r2SCAN + a Boltzmann size-effect model run on YNi2Ge2 (I4/mmm), (110)-oriented single crystal, current direction [1-11], completely diffuse boundary scattering at the surfaces (remark: not checked against measurements; its bulk resistivity comes from a calculation that missed its lab check) finished: 295 K resistivity of a square nanowire, 5 nm × 5 nm cross-section = 38.6 μΩ cm, 295 K resistivity of a square nanowire, 10 nm × 10 nm cross-section = 28.2 μΩ cm, 295 K resistivity of a square nanowire, 20 nm × 20 nm cross-section = 23.2 μΩ cm
r2SCAN + a Boltzmann size-effect model run on L12 Al3Lu, monocrystalline with (001) top facet, current flow in the plane of that facet and normal to [100], zero surface specularity (remark: not checked against measurements; its bulk resistivity comes from a calculation that missed its lab check) finished: 295 K resistivity of a square nanowire, 5 nm × 5 nm cross-section = 38.9 μΩ cm, 295 K resistivity of a square nanowire, 10 nm × 10 nm cross-section = 22.6 μΩ cm, 295 K resistivity of a square nanowire, 20 nm × 20 nm cross-section = 14.4 μΩ cm
r2SCAN + a Boltzmann size-effect model run on S phase (Al2CuMg), monocrystalline with (001) top facet, current flow in the plane of that facet and normal to [100], zero surface specularity (remark: not checked against measurements; its bulk resistivity comes from a calculation that missed its lab check) finished: 295 K resistivity of a square nanowire, 5 nm × 5 nm cross-section = 35.5 μΩ cm, 295 K resistivity of a square nanowire, 10 nm × 10 nm cross-section = 22.8 μΩ cm, 295 K resistivity of a square nanowire, 20 nm × 20 nm cross-section = 15.8 μΩ cm
r2SCAN + a Boltzmann size-effect model run on fcc Ca (Fm-3m), monocrystalline with (001) top facet, current flow in the plane of that facet and normal to [110], zero surface specularity (remark: not checked against measurements) finished: 295 K resistivity of a square nanowire, 5 nm × 5 nm cross-section = 30.6 μΩ cm, 295 K resistivity of a square nanowire, 10 nm × 10 nm cross-section = 18.4 μΩ cm, 295 K resistivity of a square nanowire, 20 nm × 20 nm cross-section = 12.1 μΩ cm
r2SCAN+SOC + a Boltzmann size-effect model run on half-Heusler MgPdSb (F-43m), averaged over orientations, single crystal with fully diffuse surfaces (remark: not checked against measurements; its bulk resistivity comes from a calculation that missed its lab check) finished: 295 K resistivity of a square nanowire, 5 nm × 5 nm cross-section = 34.4 μΩ cm, 295 K resistivity of a square nanowire, 10 nm × 10 nm cross-section = 22.5 μΩ cm, 295 K resistivity of a square nanowire, 20 nm × 20 nm cross-section = 16.5 μΩ cm, 295 K resistivity of a square nanowire, 50 nm × 50 nm cross-section = 13.0 μΩ cm
RPBE + a Boltzmann size-effect model run on orthorhombic Cu3Ge, orientation-averaged, single crystal, totally diffuse boundaries (p = 0), setting with a < b (remark: not checked against measurements; its bulk resistivity comes from a calculation that missed its lab check) finished: 295 K resistivity of a square nanowire, 5 nm × 5 nm cross-section = 29.8 μΩ cm, 295 K resistivity of a square nanowire, 10 nm × 10 nm cross-section = 19.6 μΩ cm, 295 K resistivity of a square nanowire, 20 nm × 20 nm cross-section = 14.4 μΩ cm, 295 K resistivity of a square nanowire, 50 nm × 50 nm cross-section = 11.4 μΩ cm
r2SCAN + a Boltzmann size-effect model run on Cu3Au-type VIr3, monocrystalline with (110) top facet, current flow in the plane of that facet and normal to [001], zero surface specularity (remark: not checked against measurements; its bulk resistivity comes from a calculation that missed its lab check) finished: 295 K resistivity of a square nanowire, 5 nm × 5 nm cross-section = 33.4 μΩ cm, 295 K resistivity of a square nanowire, 10 nm × 10 nm cross-section = 21.9 μΩ cm, 295 K resistivity of a square nanowire, 20 nm × 20 nm cross-section = 16.1 μΩ cm
r2SCAN + a Boltzmann size-effect model run on C40 NbSi2 (P6222), (10-10) top surface, current along [-12-10], single crystal with fully diffuse surfaces (remark: not checked against measurements; its bulk resistivity comes from a calculation that missed its lab check) finished: 295 K resistivity of a square nanowire, 5 nm × 5 nm cross-section = 70.4 μΩ cm, 295 K resistivity of a square nanowire, 10 nm × 10 nm cross-section = 55.3 μΩ cm, 295 K resistivity of a square nanowire, 20 nm × 20 nm cross-section = 47.4 μΩ cm
r2SCAN + a Boltzmann size-effect model run on B2 RuAl (Pm-3m), (111)-oriented single crystal, current direction [10-1], completely diffuse boundary scattering at the surfaces (remark: not checked against measurements; its bulk resistivity comes from a calculation that missed its lab check) finished: 295 K resistivity of a square nanowire, 5 nm × 5 nm cross-section = 18.3 μΩ cm, 295 K resistivity of a square nanowire, 10 nm × 10 nm cross-section = 12.5 μΩ cm, 295 K resistivity of a square nanowire, 20 nm × 20 nm cross-section = 9.46 μΩ cm
r2SCAN + a Boltzmann size-effect model run on C40 VSi2 (P6222), (10-10)-oriented single crystal, current direction [-12-10], completely diffuse boundary scattering at the surfaces (remark: not checked against measurements; its bulk resistivity comes from a calculation that missed its lab check) finished: 295 K resistivity of a square nanowire, 5 nm × 5 nm cross-section = 99.9 μΩ cm, 295 K resistivity of a square nanowire, 10 nm × 10 nm cross-section = 84.7 μΩ cm, 295 K resistivity of a square nanowire, 20 nm × 20 nm cross-section = 77.0 μΩ cm
r2SCAN + a Boltzmann size-effect model run on Li2MgIn (Fm-3m), orientation-averaged, single crystal, diffuse surface scattering (p = 0) (remark: not checked against measurements; its bulk resistivity comes from a calculation that missed its lab check) finished: 295 K resistivity of a square nanowire, 5 nm × 5 nm cross-section = 31.9 μΩ cm, 295 K resistivity of a square nanowire, 10 nm × 10 nm cross-section = 20.2 μΩ cm, 295 K resistivity of a square nanowire, 20 nm × 20 nm cross-section = 14.3 μΩ cm, 295 K resistivity of a square nanowire, 50 nm × 50 nm cross-section = 10.8 μΩ cm
r2SCAN + a Boltzmann size-effect model run on TaPd2 (Immm), (110)-oriented single crystal, current direction [1-10], completely diffuse boundary scattering at the surfaces (remark: not checked against measurements; its bulk resistivity comes from a calculation that missed its lab check) finished: 295 K resistivity of a square nanowire, 5 nm × 5 nm cross-section = 27.3 μΩ cm, 295 K resistivity of a square nanowire, 10 nm × 10 nm cross-section = 20.0 μΩ cm, 295 K resistivity of a square nanowire, 20 nm × 20 nm cross-section = 16.3 μΩ cm
r2SCAN + a Boltzmann size-effect model run on MgIn (P4/mmm), (110) top surface, current along [001], single crystal with fully diffuse surfaces (remark: not checked against measurements; its bulk resistivity comes from a calculation that missed its lab check) finished: 295 K resistivity of a square nanowire, 5 nm × 5 nm cross-section = 24.7 μΩ cm, 295 K resistivity of a square nanowire, 10 nm × 10 nm cross-section = 15.0 μΩ cm, 295 K resistivity of a square nanowire, 20 nm × 20 nm cross-section = 10.2 μΩ cm
r2SCAN + a Boltzmann size-effect model run on Al2Ti (Cmmm), (010) top surface, current in that plane and perpendicular to [100], single crystal with fully diffuse surfaces, with the a axis shorter than b (remark: not checked against measurements; its bulk resistivity comes from a calculation that missed its lab check) finished: 295 K resistivity of a square nanowire, 5 nm × 5 nm cross-section = 66.2 μΩ cm, 295 K resistivity of a square nanowire, 10 nm × 10 nm cross-section = 44.6 μΩ cm, 295 K resistivity of a square nanowire, 20 nm × 20 nm cross-section = 33.2 μΩ cm
r2SCAN + a Boltzmann size-effect model run on Mg2Rh (I4/mmm), (110)-oriented single crystal, current direction [1-10], completely diffuse boundary scattering at the surfaces (remark: not checked against measurements; its bulk resistivity comes from a calculation that missed its lab check) finished: 295 K resistivity of a square nanowire, 5 nm × 5 nm cross-section = 33.9 μΩ cm, 295 K resistivity of a square nanowire, 10 nm × 10 nm cross-section = 20.3 μΩ cm, 295 K resistivity of a square nanowire, 20 nm × 20 nm cross-section = 13.4 μΩ cm
r2SCAN + a Boltzmann size-effect model run on L12 ZrRh3 (Pm-3m), orientation-averaged, single crystal, diffuse surface scattering (p = 0) (remark: not checked against measurements; its bulk resistivity comes from a calculation that missed its lab check) finished: 295 K resistivity of a square nanowire, 5 nm × 5 nm cross-section = 27.1 μΩ cm, 295 K resistivity of a square nanowire, 10 nm × 10 nm cross-section = 19.3 μΩ cm, 295 K resistivity of a square nanowire, 20 nm × 20 nm cross-section = 15.4 μΩ cm, 295 K resistivity of a square nanowire, 50 nm × 50 nm cross-section = 13.1 μΩ cm
r2SCAN + a Boltzmann size-effect model run on CaAg (Cmcm), (100)-oriented single crystal, current direction [001], completely diffuse boundary scattering at the surfaces (remark: not checked against measurements; its bulk resistivity comes from a calculation that missed its lab check) finished: 295 K resistivity of a square nanowire, 5 nm × 5 nm cross-section = 21.1 μΩ cm, 295 K resistivity of a square nanowire, 10 nm × 10 nm cross-section = 14.6 μΩ cm, 295 K resistivity of a square nanowire, 20 nm × 20 nm cross-section = 11.1 μΩ cm
RPBE + a Boltzmann size-effect model run on L12 Mg3In, orientation-averaged, single crystal, diffuse surface scattering (p = 0) (remark: not checked against measurements; its bulk resistivity comes from a calculation that missed its lab check) finished: 295 K resistivity of a square nanowire, 5 nm × 5 nm cross-section = 24.1 μΩ cm, 295 K resistivity of a square nanowire, 10 nm × 10 nm cross-section = 15.1 μΩ cm, 295 K resistivity of a square nanowire, 20 nm × 20 nm cross-section = 10.6 μΩ cm, 295 K resistivity of a square nanowire, 50 nm × 50 nm cross-section = 7.84 μΩ cm
PBEsol + a Boltzmann size-effect model run on LiPt (P-6m2), orientation-averaged, single crystal, diffuse surface scattering (p = 0) (remark: not checked against measurements; its bulk resistivity comes from a calculation that missed its lab check) finished: 295 K resistivity of a square nanowire, 5 nm × 5 nm cross-section = 37.7 μΩ cm, 295 K resistivity of a square nanowire, 10 nm × 10 nm cross-section = 22.0 μΩ cm, 295 K resistivity of a square nanowire, 20 nm × 20 nm cross-section = 14.0 μΩ cm, 295 K resistivity of a square nanowire, 50 nm × 50 nm cross-section = 9.12 μΩ cm
r2SCAN + a Boltzmann size-effect model run on CsCl-type RuSi (Pm-3m), (110) top surface, current along [001], single crystal with fully diffuse surfaces (remark: not checked against measurements; its bulk resistivity comes from a calculation that missed its lab check) finished: 295 K resistivity of a square nanowire, 5 nm × 5 nm cross-section = 35.6 μΩ cm, 295 K resistivity of a square nanowire, 10 nm × 10 nm cross-section = 20.1 μΩ cm, 295 K resistivity of a square nanowire, 20 nm × 20 nm cross-section = 12.2 μΩ cm
r2SCAN + a Boltzmann size-effect model run on full-Heusler ScNi2In, monocrystalline with (110) top facet, current flow in the plane of that facet and normal to [1-10], zero surface specularity (remark: not checked against measurements; its bulk resistivity comes from a calculation that missed its lab check) finished: 295 K resistivity of a square nanowire, 5 nm × 5 nm cross-section = 25.9 μΩ cm, 295 K resistivity of a square nanowire, 10 nm × 10 nm cross-section = 20.5 μΩ cm, 295 K resistivity of a square nanowire, 20 nm × 20 nm cross-section = 17.6 μΩ cm
r2SCAN + a Boltzmann size-effect model run on rock-salt NbC (Fm-3m), (001) top surface, current along [110], single crystal with fully diffuse surfaces (remark: not checked against measurements; its bulk resistivity comes from a calculation that missed its lab check) finished: 295 K resistivity of a square nanowire, 5 nm × 5 nm cross-section = 38.2 μΩ cm, 295 K resistivity of a square nanowire, 10 nm × 10 nm cross-section = 30.9 μΩ cm, 295 K resistivity of a square nanowire, 20 nm × 20 nm cross-section = 27.5 μΩ cm
RPBE + a Boltzmann size-effect model run on ordered PtCd0.5Zn0.5 (P4/mmm), orientation-averaged, single crystal, diffuse surface scattering (p = 0) (remark: not checked against measurements; its bulk resistivity comes from a calculation that missed its lab check) finished: 295 K resistivity of a square nanowire, 5 nm × 5 nm cross-section = 27.8 μΩ cm, 295 K resistivity of a square nanowire, 10 nm × 10 nm cross-section = 16.1 μΩ cm, 295 K resistivity of a square nanowire, 20 nm × 20 nm cross-section = 10.2 μΩ cm, 295 K resistivity of a square nanowire, 50 nm × 50 nm cross-section = 6.49 μΩ cm
r2SCAN + a Boltzmann size-effect model run on In (I4/mmm), monocrystalline with (001) top facet, current flow in the plane of that facet and normal to [100], zero surface specularity (remark: not checked against measurements) finished: 295 K resistivity of a square nanowire, 5 nm × 5 nm cross-section = 25.5 μΩ cm, 295 K resistivity of a square nanowire, 10 nm × 10 nm cross-section = 17.3 μΩ cm, 295 K resistivity of a square nanowire, 20 nm × 20 nm cross-section = 13.4 μΩ cm
PBEsol + a Boltzmann size-effect model run on B19 MoRh (Pmma), (010) top surface, current along [100], single crystal with fully diffuse surfaces (remark: not checked against measurements; its bulk resistivity comes from a calculation that missed its lab check; the lattice has imaginary phonons at 295 K in one or more functionals) finished: 295 K resistivity of a square nanowire, 5 nm × 5 nm cross-section = 21.3 μΩ cm, 295 K resistivity of a square nanowire, 10 nm × 10 nm cross-section = 16.5 μΩ cm, 295 K resistivity of a square nanowire, 20 nm × 20 nm cross-section = 13.9 μΩ cm
r2SCAN + a Boltzmann size-effect model run on Sc3MgRu2 (P4/mmm), orientation-averaged, single crystal, diffuse surface scattering (p = 0) (remark: not checked against measurements; its bulk resistivity comes from a calculation that missed its lab check) finished: 295 K resistivity of a square nanowire, 5 nm × 5 nm cross-section = 38.3 μΩ cm, 295 K resistivity of a square nanowire, 10 nm × 10 nm cross-section = 24.8 μΩ cm, 295 K resistivity of a square nanowire, 20 nm × 20 nm cross-section = 18.0 μΩ cm, 295 K resistivity of a square nanowire, 50 nm × 50 nm cross-section = 14.1 μΩ cm
r2SCAN + a Boltzmann size-effect model run on epsilon-Ti2N (P42/mnm), (101) top surface, current in that plane and perpendicular to [010], single crystal with fully diffuse surfaces (remark: not checked against measurements; its bulk resistivity comes from a calculation that missed its lab check) finished: 295 K resistivity of a square nanowire, 5 nm × 5 nm cross-section = 66.4 μΩ cm, 295 K resistivity of a square nanowire, 10 nm × 10 nm cross-section = 47.7 μΩ cm, 295 K resistivity of a square nanowire, 20 nm × 20 nm cross-section = 38.7 μΩ cm
r2SCAN + a Boltzmann size-effect model run on Heusler MgNi2In, monocrystalline with (001) top facet, current flow in the plane of that facet and normal to [110], zero surface specularity (remark: not checked against measurements; its bulk resistivity comes from a calculation that missed its lab check) finished: 295 K resistivity of a square nanowire, 5 nm × 5 nm cross-section = 24.0 μΩ cm, 295 K resistivity of a square nanowire, 10 nm × 10 nm cross-section = 15.3 μΩ cm, 295 K resistivity of a square nanowire, 20 nm × 20 nm cross-section = 10.8 μΩ cm
r2SCAN + a Boltzmann size-effect model run on CrB-type MoB, monocrystalline with (100) top facet, current flow in the plane of that facet and normal to [001], zero surface specularity (remark: not checked against measurements; its bulk resistivity comes from a calculation that missed its lab check) finished: 295 K resistivity of a square nanowire, 5 nm × 5 nm cross-section = 29.3 μΩ cm, 295 K resistivity of a square nanowire, 10 nm × 10 nm cross-section = 20.5 μΩ cm, 295 K resistivity of a square nanowire, 20 nm × 20 nm cross-section = 16.2 μΩ cm
r2SCAN + a Boltzmann size-effect model run on WAlB (Cmcm), (110) top surface, current in that plane and perpendicular to [001], single crystal with fully diffuse surfaces (remark: not checked against measurements; its bulk resistivity comes from a calculation that missed its lab check) finished: 295 K resistivity of a square nanowire, 5 nm × 5 nm cross-section = 189 μΩ cm, 295 K resistivity of a square nanowire, 10 nm × 10 nm cross-section = 121 μΩ cm, 295 K resistivity of a square nanowire, 20 nm × 20 nm cross-section = 86.8 μΩ cm
r2SCAN + a Boltzmann size-effect model run on W (Im-3m), (111)-oriented single crystal, current direction [10-1], completely diffuse boundary scattering at the surfaces (remark: not checked against measurements) finished: 295 K resistivity of a square nanowire, 5 nm × 5 nm cross-section = 23.5 μΩ cm, 295 K resistivity of a square nanowire, 10 nm × 10 nm cross-section = 14.2 μΩ cm, 295 K resistivity of a square nanowire, 20 nm × 20 nm cross-section = 9.48 μΩ cm
r2SCAN + a Boltzmann size-effect model run on Pd5AgP (P4/mmm), (110)-oriented single crystal, current direction [1-10], completely diffuse boundary scattering at the surfaces (remark: not checked against measurements; its bulk resistivity comes from a calculation that missed its lab check) finished: 295 K resistivity of a square nanowire, 5 nm × 5 nm cross-section = 36.1 μΩ cm, 295 K resistivity of a square nanowire, 10 nm × 10 nm cross-section = 22.6 μΩ cm, 295 K resistivity of a square nanowire, 20 nm × 20 nm cross-section = 15.6 μΩ cm